Fe on Ga's site next to interstitial N in wurtzite GaN [P63mc] (charge +1, spin 5/2, about C1 symmetry, nucleus: Ga with 4 N at 1.90 to 2.01 Å, 3.47 Å from the atom with the most spin) was studied in PBEsol on HSE06 geometries (remark: a state with opposed spins is lower; not HSE06's ground state), where its C_Q(⁶⁹Ga) equals 46.5 MHz and its spin density integrated over the atom's Voronoi cell equals 0.042 electrons.
acetylacetone (enol) adsorbed on bare β-Si3N4(10-10) (coverage 0.76 × 10¹⁴ cm⁻², molecular state) was studied in r²SCAN+rVV10 (remark: at best metastable, as a reacted form is lower in r2SCAN+rVV10; a bond of the surface opens), where its deformation energy of the substrate equals 2.12 eV, its deformation energy of the adsorbate equals 3.52 eV, its adsorbate-surface interaction energy E_int at the adsorbed geometry equals -9.09 eV and its non-local van der Waals contribution to the adsorption energy equals -0.38 eV.
The complex formed by a substitutional antimony impurity and a substitutional selenium impurity (SbSi–SeSi) in Si (charge 0, spin 1/2, about C3v symmetry, nucleus: Si with 4 Si at 2.36 Å, 3.67 Å from the atom with the most spin, mean of 6 alike) was studied in hybrid DFT (HSE06) (remark: probably depends on the cell's size; the isotropic part lacks core polarization), where its isotropic ²⁹Si hyperfine parameter A_iso equals -13.9 MHz and its b(²⁹Si) (A∥ = a + 2b) equals -0.65 MHz.
The band of the bend of NH bonded to C and two Mo (the 2nd highest in wavenumber of 3 such; one mode per cell) at the reacting site after the step aniline → NHPh* + H* (aniline dissociates at a bond to H) on pristine Mo(110) (lateral cell size 1.1 nm²) was studied in DFT (PBEsol) (remark: not checked against measurements; the product may have lower forms), where its infrared intensity per cell for polarization perpendicular to the surface equals 12 km/mol.
A Zn atom (bonded to 4 O; 3.72 Å from the defect) at an O vacancy (charge 0; the missing O was bonded to 2 In and 2 Zn; nearest metals In at 1.5 Å, Zn at 1.8 Å, Zn at 2.2 Å, Ga at 3.0 Å and In at 3.1 Å) in a-InGaZnO (In:Ga:Zn = 1:1:4) was studied in HSE06 on r²SCAN geometries (remark: such values missed their lab check; a learned potential made the glass; the sign means little, as η is near 1), where its ⁶⁷Zn C_Q equals 18.1 MHz.
The band of the in-plane vibration of H bonded to three Ru (the lower in wavenumber of 2 such; one mode per cell) at the reacting site after the step NMe2* → MeN=CH2* + H* (earlier: NMe2 is adsorbed alone) on bare Ru(0001) (1.0 nm² cell) was studied in r²SCAN+rVV10 (remark: not checked against measurements; the product may have lower forms), where its infrared intensity per cell for polarization perpendicular to the surface equals 0.0 km/mol.
Intact adsorbed CoCp2 on bare Co(0001) surface (at a coverage of 1.19/nm²) was studied in r²SCAN on r²SCAN+rVV10 geometries (remark: partly dissociated, with a bond stretched by over 18%; at best metastable, as a reacted form is lower), where its work function after adsorption equals 3.62 eV.
Within RPBE//rev-vdW-DF2, the reaction TaBr5* → TaBr4* + Br* on Al-terminated Al3Ta(110) precovered with 5.0 C2H5 per nm² (1.4 nm² cell) (remark: the layer rearranges into a higher form than its reference, and a lower one may exist; it binds differently on the clean surface) is found to have a ΔΔE_TS (covered − clean, each vs. gas phase) of 2.33 eV.
Within hybrid DFT (HSE06), Ag on C's site in C [Fd-3m] (charge -1, spin 1, about C3v symmetry, nucleus: C with 4 C at 1.54 to 1.57 Å, 2.93 Å from the atom with the most spin, mean of 6 alike) is found to have an isotropic HFCC for ¹³C of 4.16 MHz, a ¹³C anisotropic hyperfine parameter b (A∥ = a + 2b) of 0.63 MHz, a spin density integrated over the atom's Voronoi cell of 0.009 electrons, a s-orbital spin population in the atom's PAW sphere of 0.001 electrons and a net p-electron spin within the atom's projector augmented-wave sphere of 0.005 electrons.
Within hybrid DFT (HSE06), an O monovacancy near the interface of ZnO(11-20) capped with amorphous Al2O3 (molecular O2 reference state, Fermi level at E_v of ZnO, site bonded to 3 Al lying 4.2 Å into amorphous Al2O3 from interface 1) (remark: one site in one model; a lower structure may be missing; not checked against measurements) is found to have a formation energy of the +2 charge state of -2.20 eV.
the reaction CH3N* → CH2N* + H* on Al-terminated NiAl(100) was studied in harmonic transition-state theory on rev-vdW-DF2 (remark: this method missed its lab check on barriers), where its log10 k_fwd (s⁻¹) at 200 °C equals 10.2, its log10 k_fwd (s⁻¹) at 300 °C equals 10.7, its log10 k_fwd (s⁻¹) at 400 °C equals 11.0 and its log10 of the reverse rate coefficient in s⁻¹ per surface site at 300 °C, for unit coverages of the reacting species equals 9.2.
Within LAK + defect scattering theory, the complex formed by an oxygen interstitial and an yttrium-site vacancy (O_i–V_Y) in Al2 Y1 [Fd-3m] (remark: not checked against measurements) is found to have a residual resistivity increase per at.% of defects, dilute limit of 55.7 μΩ cm per at.%.
Within r²SCAN-D4//ωB97X-D3(BJ), the pre-reaction complex of the gas-phase insertion NiCl2 + SiCl2 → Ni(SiCl3)Cl (2S+1 = 3) (remark: not checked against measurements) is found to have a H − H(separated reactants) at 298 K of -122.6 kJ/mol.
Within r²SCAN+rVV10 on rescaled rev-vdW-DF2 geometries, Hf in place of one Si atom 5.6 Å below the Si-terminated ZrSi2(021) surface (axes c < a < b, Hf relaxes off the site) (remark: the same calculation in rev-vdW-DF2 missed its lab check on pure metals) is found to have a reaction energy ΔE for host + Hf(s) → Hf-substituted host + Si(s) of 1.60 eV.
Cd-doped Si (Fd-3m, 7.7×10²⁰ cm⁻³, 1.56 at.% substitutional Cd) (periodic charge-neutral doping, pristine r2SCAN lattice constants, SOC not included) was studied in DFT (r2SCAN) (remark: not checked against measurements), where its theoretical undoped host band gap equals 0.779 eV.
the product-side complex in the gas-phase protolytic ligand exchange AlCl2F + HF → AlClF2 + HCl (S = 0) was studied in PBE0-D3(BJ)//ωB97X-D3(BJ) (remark: not checked against measurements), where its H − H(separated reactants) at 298 K equals -64.7 kJ/mol.
A Cl atom (in ClMoO2; bonded to Mo, and to Cu of the surface) of the adsorbed product of the step MoO2Cl2 → MoO2Cl* + Cl* on bare Cu(110) (coverage 0.93 per nm²) was studied in r²SCAN ΔSCF on r²SCAN+rVV10 geometries (remark: its lab check passed, but had no case like this; not fully relaxed in its magnetic state; the product may have lower forms), where its Cl 2p3/2 core-level binding energy relative to E_F (calibrated against one experimental peak) equals 198.95 eV.
Within RPBE on rescaled r²SCAN geometries, a chlorine interstitial (Cl_i) in Mo3 Si1 [Pm-3n] (Cl at its most stable position, relative to Cl2 gas) (remark: not checked against measurements) is found to have a solution energy without ZPE correction of 7.55 eV and an energy of solution corrected for zero-point vibrations using r2SCAN frequencies of 7.60 eV.
missing oxygen atom in amorphous In-Zn oxide with an In-to-Zn atomic ratio of 1:2 (model 5 (156 atoms/cell)) was studied in HSE06 (relaxed in HSE06) (remark: a learned potential made the glass; not checked against measurements; corrected for the glass's own relaxation), where its long-range migration barrier from the lowest-energy site, charge state +2 equals 1.55 eV.
interstitial H near the interfaces of the ZrO2/SiO2 stack on Si(001) (depth 1.4 Å in the amorphous SiO2, from interface 2 (the first interface between SiO2 and ZrO2), 1 O neighbours in charge state +1, 3 Zr in charge state -1) was studied in TASK (remark: one site in one model; shallow levels aren't counted; its depth differs with its charge), where its stable charge state at the Si VBM equals 1 e and its charge state of lowest formation energy at the Si conduction band minimum equals -1 e.
Within PBEsol on r²SCAN geometries, an extra Nb atom in amorphous ZrB2 (relaxed from the largest voids, mean over sites) (remark: the same calculation in r2SCAN missed its lab check; a learned potential made the glass; single hops understate the barrier to diffusion) is found to have a smallest single-jump activation barrier of 1.96 eV and a transition-state solution energy for the easiest hop, relative to bulk niobium of 2.21 eV.
Within hybrid DFT (HSE06), an O vacancy with 2 N in place of 2 O beside it near the interface of orthorhombic Hf0.5Zr0.5O2(100) on amorphous Al2O3 (within non-crystalline Al2O3, 0.0 Å from interface no. 1) (remark: one site in one model; involves a charge at which two N have bonded as N2 or its anion; the defect moves or rebonds away from this site; includes a wider rearrangement of the stack; this method missed its lab check) is found to have an E_t − E_V (+2/0, o-Hf0.5Zr0.5O2) of 3.51 eV.
Vacancy-assisted platinum migration in Rh1 Si1 [Pnma] (substitutional on the Rh site, paired with a Rh vacancy, b < a < c setting) was studied in RPBE on r²SCAN geometries (remark: the same calculation in r2SCAN missed its lab check), where its activation energy of diffusion at a fixed vacancy concentration equals 2.54 eV.
One H2 molecule in amorphous Y2Si2O7 (at one cell's bottleneck, in a ring of 3 Y, 3 Si and 6 O atoms, centred 1.97 Å from the nearest atom of the undisturbed glass, closest contact H to O 1.90 Å) was studied in PBE0-D3(BJ) on r²SCAN+rVV10 geometries (remark: not checked against measurements; a learned potential made the glass), where its gas permeation barrier, taken as the maximum insertion energy along the easiest path through the glass with respect to the free gas equals 0.76 eV and its diffusion barrier (highest point on the lowest-barrier path through the glass, relative to the lowest-energy site) equals 0.90 eV.
Titanium on the aluminum site (TiAl) in Al1 Sb1 (1 × 10^20 defects per cm^3, each with charge -1 and 2 unpaired electrons, no phonon scattering by free carriers) was studied in PBEsol (partly with r²SCAN force constants) + T-matrix and Boltzmann transport (remark: the same calculation in r2SCAN missed its lab check on dopants that give free carriers; the defect's scattering is probably a little low; leaves out scattering by the defect's spin or reorientation), where its lattice contribution to thermal conductivity at 300 K including boundary scattering with L_b = 20 nm equals 3.77 W/(m K), its lattice contribution to thermal conductivity at 300 K including boundary scattering with L_b = 100 nm equals 7.47 W/(m K) and its lattice contribution to thermal conductivity at 300 K including boundary scattering with L_b = 1000 nm equals 13.7 W/(m K).
Within HSE06 on r²SCAN geometries, an In atom (bonded to 5 O at 2.07 to 2.23 Å) (the lower in coupling of 2 such) in amorphous In-Ga-Zn oxide (In:Ga:Zn = 2:3:1) (defect-free, quenched sample 4) (remark: such values missed their lab check, which had only other elements; a learned potential made the glass; the sign means little, as η is near 1) is found to have a QCC C_Q for In-115 of 200 MHz.
Within TASK on r²SCAN+rVV10 geometries, γ-InSe:Cd (R3m) with 2% of In replaced by Cd (3.4 × 10^20 cm^-3) (no SOC, bulk layered, periodic neutral dopants at the undoped r2SCAN+rVV10 lattice constants, 3m site beside 3 Se and 1 In, upper half of the layer in z) (remark: the same calculation in HSE06 missed its lab check; another form is close in energy, and other methods may prefer it) is found to have a Drude optical mass parallel to c for the rigid valence bands of the undoped host with the same number of holes of 0.238 m0 and a hole optical effective mass perpendicular to c from the rigid bands of the pristine host at equal carrier density of 1.33 m0.
Vacancy-assisted iron migration in C1 Ta1 [Fm-3m] (replacing tantalum, with a tantalum-site vacancy as its partner) was studied in DFT (r2SCAN) (remark: this method missed its lab check), where its activation energy of diffusion at a fixed vacancy concentration equals 4.48 eV.
A Ga atom (bonded to 5 O; 3.44 Å from the defect) at an O vacancy holding one H (charge -1; as H on metal; the missing O was bonded to 3 In and 1 Ga; nearest metals Ga at 1.9 Å, In at 2.4 Å, In at 2.6 Å, In at 2.7 Å and In at 3.1 Å) in a-In-Ga-O (cation ratio In:Ga = 1:1) was studied in DFT (r2SCAN) (remark: such values missed their lab check; a learned potential made the glass; it may ionize in a larger cell; metals trap two of the electrons, and in HSE06 such forms are almost never as stable as charge +1; includes a lasting rearrangement of the glass), where its quadrupole interaction constant C_Q of the ⁷¹Ga nucleus equals 19.1 MHz and its EFG asymmetry parameter η equals 0.65.
Iridium on the silicon site (IrSi) in 3C-SiC (3C polytype, charge 0, spin 1/2, about Cs symmetry, nucleus: C with 4 Si at 1.88 to 1.89 Å, 4.77 Å from the atom with the most spin, mean of 2 alike, the 2nd highest in isotropic coupling's size of 4 such) was studied in hybrid DFT (HSE06) (remark: probably depends on the cell's size), where its ¹³C hyperfine tensor eigenvalue with the smallest absolute value equals 13.2 MHz, its intermediate-magnitude principal value of the ¹³C hyperfine tensor equals 13.3 MHz, its ¹³C hyperfine principal value A_zz (largest in magnitude) equals 15.9 MHz and its core-polarization correction to the ¹³C Fermi-contact hyperfine coupling equals -0.53 MHz.
An O atom (bonded to 2 In and 2 Zn; 3.03 Å from the defect) at an O vacancy with one H 3.7 Å away (charge -1; as H on metal; the missing O was bonded to 2 In and 2 Zn; the metals nearest to the vacant site are Zn at 1.8 Å, In at 2.0 Å, Zn at 2.3 Å, In at 2.7 Å and In at 3.4 Å) in amorphous In-Ga-Zn oxide (In:Ga:Zn = 5:1:6) was studied in DFT (r2SCAN) (remark: not checked against measurements; a learned potential made the glass; it may ionize in a larger cell; metals trap two of the electrons, and in HSE06 such forms are almost never as stable as charge +1; without the cell's charged background, about 0.2 eV higher per unit of positive charge; with the core hole its sign may differ), where its O 1s binding energy shift in the initial-state approximation, relative to the O mean in the pristine film equals 0.26 eV and its defect-induced initial-state shift in the O 1s binding energy of the same atom equals -0.06 eV.
Within RPBE, a single Ga adatom on the Pd(100) surface (remark: the same calculation in r2SCAN+rVV10 missed its lab check on metal adatoms; the slab's magnetism may be an artefact) is found to have an E_ad, free-atom reference (negative for exothermic adsorption) of -4.013 eV.